Simulation summary

[rev-vdW-DF2] bare ruthenium (0001) substrate, band of the symmetric Ru-N stretch of N bonded to two C and two Ru (mixed with the motion of the slab's own bonds; one mode per cell) at the reacting site after the step SiMe3* → SiMe2* + Me* (earlier: SiMe3(NMe2) dissociates at its bond to NMe2), 1.0 nm² cell (remark: the product may have lower forms): d_avg of the bonds involved in the stretching mode = 2.147 Å
[rev-vdW-DF2//r2SCAN+rVV10] enol tautomer of hexafluoroacetylacetone adsorbed on the bare GaN(10-10) surface, coverage 1.01 per nm², intact (remark: not checked against measurements; at best metastable, as a reacted form is lower in r2SCAN+rVV10): E_slab+ads − E_slab − E_ads,free = -2.31 eV
[LAK on r2SCAN geometries] amorphous In-Ga-Zn oxide (In:Ga:Zn = 5:1:3), Zn atom (bonded to 5 O at 2.00 to 2.17 Å), defect-free, quenched sample 5 (remark: such values missed their lab check; a learned potential made the glass): ⁶⁷Zn quadrupole coupling constant (C_Q) = -21.6 MHz
[RPBE//rev-vdW-DF2] reaction AlH(Me-amd)* → Al(Me-amd)* + H* on Al-terminated NiAl(100), Me-amd: N,N'-dimethylacetamidinate: activation energy (Ea) relative to the adsorbed reactant state = 0.88 eV